DFT results

When Cᵢ⁰ in scandium telluride (Sc₈Te) in P6̄2m (27-atom supercell) is calculated with r2SCAN meta-GGA, the displacement d_max of the most displaced host atom is 0.129 Å. When Liᵢ⁰ in ordered In₀.₂₅Ga₀.₆₂₅Al₀.₁₂₅P in P3m1 (48-atom supercell) is calculated with r2SCAN meta-GGA, the displacement d_max of the most displaced host atom is 0.113 Å. When V_{Ca}⁰ in ordered Sr₀.₅Ca₀.₅Ni₂Sn in P6̄m2 (32-atom supercell) is calculated with r2SCAN meta-GGA, the displacement d_max of the most displaced host atom is 0.134 Å. When Cᵢ⁰ in hafnium tantalum vanadium carbide (HfTa₄VC₄) in P2/m (30-atom supercell) is calculated with r2SCAN meta-GGA, the displacement d_max of the most displaced host atom is 0.127 Å. When a neutral Cd interstitial in Cd5Hg2ZnS8 in P1 (32-atom cell) is calculated with HSE06 hybrid DFT, the displacement d_max of the most displaced host atom is 2.630 Å. When V_{S}⁰ (site 3 of 3) in gadolinium copper tin sulfide (Gd₃CuSnS₇) in P6₃ (24-atom supercell) is calculated with DFT (PBEsol), the displacement d_max of the most displaced host atom is 0.356 Å. When Hᵢ⁰ in CdHg₅STe₅ in Cm (36-atom supercell) is calculated with r2SCAN meta-GGA, the displacement d_max of the most displaced host atom is 0.863 Å. When V_{N}⁰ in LaHfNO₂ in I2₁2₁2₁ (30-atom supercell) is calculated with r2SCAN meta-GGA, the displacement d_max of the most displaced host atom is 0.204 Å. When a neutral Ga vacancy in Ca5MgGa2 in Fmmm (32-atom cell) is calculated with r2SCAN meta-GGA, the displacement d_max of the most displaced host atom is 0.182 Å. We ran r2SCAN meta-GGA on a neutral Ca interstitial in CaTi2Ir3 in P4/mmm (54-atom cell) and found that its displacement d_max of the most displaced host atom is 0.735 Å. We ran r2SCAN meta-GGA on Alᵢ⁰ in lanthanum aluminum silicide (LaAl₂Si₂) in P3̄m1 (45-atom supercell) and found that its displacement d_max of the most displaced host atom is 0.148 Å. We ran r2SCAN+D3(BJ) on Seᵢ⁰ in Hf₃Sn₂Se₅Te₅ in P1 (30-atom supercell) and found that its displacement d_max of the most displaced host atom is 2.600 Å. When Nᵢ⁰ in Al₅N₄P in I4̄m2 (50-atom supercell) is calculated with r2SCAN meta-GGA, the displacement d_max of the most displaced host atom is 0.764 Å. When Seᵢ⁰ in Pb₃SSe₂ in C2/c (36-atom supercell) is calculated with HSE06 hybrid DFT, the displacement d_max of the most displaced host atom is 1.125 Å. When Hᵢ⁰ in ordered Ga₀.₅Al₀.₅P₀.₂₅As₀.₇₅ in Pmm2 (32-atom supercell) is calculated with r2SCAN meta-GGA, the displacement d_max of the most displaced host atom is 0.539 Å. We ran r2SCAN meta-GGA on Cuᵢ⁰ in gallium nitride (GaN) in P4₂/mnm (32-atom supercell) and found that its displacement d_max of the most displaced host atom is 0.358 Å. We ran HSE06 hybrid DFT on Sᵢ⁰ in MnGa₂S₂Se₂ in P1 (35-atom supercell) and found that its displacement d_max of the most displaced host atom is 1.343 Å. When Hfᵢ⁰ in hafnium titanium indium carbide (Hf₂Ti₄In₂C) in I4/mmm (36-atom supercell) is calculated with r2SCAN meta-GGA, the displacement d_max of the most displaced host atom is 1.546 Å. When Oᵢ⁰ in barium magnesium antimonide (BaMg₂Sb₂) in C2/c (40-atom supercell) is calculated with r2SCAN meta-GGA, the displacement d_max of the most displaced host atom is 0.404 Å. We ran r2SCAN meta-GGA on a neutral In interstitial in Sc6In2O in Fm-3m (36-atom cell) and found that its displacement d_max of the most displaced host atom is 1.270 Å. When a neutral As interstitial in FeAsO4 in C2 (24-atom cell) is calculated with DFT (PBEsol), the displacement d_max of the most displaced host atom is 2.772 Å. We ran r2SCAN meta-GGA on a neutral H interstitial in NiSn2 in Fm-3m (24-atom cell) and found that its displacement d_max of the most displaced host atom is 0.108 Å. We ran r2SCAN meta-GGA on Hᵢ⁰ in RbPbSbCl₆ in P312 (27-atom supercell) and found that its displacement d_max of the most displaced host atom is 1.617 Å. We ran r2SCAN meta-GGA on Cᵢ⁰ in lanthanum iridium platinum silicide (La₂IrPt₃Si₄) in P4̄m2 (40-atom supercell) and found that its displacement d_max of the most displaced host atom is 0.367 Å.